{"formula": "InZnV4C2", "sg": "P-6m2, No. 187", "xc": "r²SCAN", "reflectance (450 nm) [%]": 51, "reflectance (550 nm) [%]": 52, "reflectance (633 nm) [%]": 54, "reflectance (650 nm) [%]": 52}
{"formula": "Zn2Zr2Sc", "sg": "Cmcm, No. 63", "xc": "r²SCAN", "interband ε2 (3 eV)": 15, "interband ε2 (5 eV)": 6.3}
{"formula": "Ba2O2F2", "sg": "C2/m, No. 12", "xc": "r²SCAN", "gap slope with pressure [meV/GPa]": 17.9, "calculated gap slope with log volume [eV]": -1.21, "calculated least direct gap slope with log volume [eV]": -1.21, "hydrostatic bulk modulus [GPa]": 67.4}
{"formula": "MnTmCsBr6", "sg": "P312, No. 149", "xc": "r2SCAN+U+rVV10", "electron density of states mass [m_e]": 3.6, "effective density of conduction states at 300 K [per cm³]": 1.7e+20, "distance to the next conduction band of its spin [eV]": 0.01, "distance to the conduction bottom of the other spin [eV]": 0.02, "hole mass [m_e]": 7.3, "hole density of states mass [m_e]": 6.7}
{"formula": "MnP3", "sg": "Pnma", "xc": "r²SCAN", "volume [Å³/atom]": 15}
{"formula": "ScCaGe2", "sg": "Amm2, No. 38", "xc": "r²SCAN", "colour CIELAB (L*)": 70, "colour CIELAB (a*)": -1, "colour CIELAB (b*)": -5, "colour CIELAB (C*)": 6}
{"formula": "ordered LaCo2Ge0.5Si1.5", "sg": "P4mm, No. 99", "xc": "r²SCAN", "remark": "metallic, and in good metals electrons carry most of the heat", "bulk over shear modulus": 1.51, "longitudinal sound speed [km/s]": 5.51, "transverse sound speed [km/s]": 3.27, "mean sound speed [km/s]": 3.62, "Debye temperature [K]": 424, "minimum lattice thermal conductivity [W/(m K)]": 1.0}
{"formula": "WYCa2O6", "sg": "P2_1/c, No. 14", "xc": "r2SCAN+U", "elastic constant (C46) [GPa]": 1.4}
{"formula": "FrCu3TiS4", "sg": "P21/m", "xc": "r²SCAN", "mean Bader charge (Fr) [e]": 0.86, "mean Bader charge (Cu) [e]": 0.47, "mean Bader charge (Ti) [e]": 1.70, "mean Bader charge (S) [e]": -1.00}
{"formula": "C15 Co2Sc", "xc": "r²SCAN", "interband ε2 (0.5 eV)": 40, "interband ε2 (0.75 eV)": 45, "interband ε2 (1 eV)": 59, "interband ε2 (1.25 eV)": 49, "interband ε2 (1.5 eV)": 36, "interband ε2 (2 eV)": 21}
{"formula": "Fe2Zr2Hf3", "sg": "C2/m, No. 12", "xc": "r²SCAN", "formation energy [eV/atom]": 0.0}
{"formula": "YGd5N6", "sg": "C2/m, No. 12", "xc": "r²SCAN", "nearest neighbours (Y–N) [Å]": 2.47, "nearest neighbours (Gd–N) [Å]": 2.48}